With DFT-HSE06, we obtain for Ba3Si5 (space group P-62m) an elastic constant C33 of 77.43 GPa, an elastic constant C44 of 32.16 GPa, a Poisson's ratio (Hill average) of 0.194, a longitudinal speed of sound in a polycrystal of 4.660 km/s, a transverse speed of sound in a polycrystal of 2.872 km/s and an elastic Debye temperature of 309.4 K.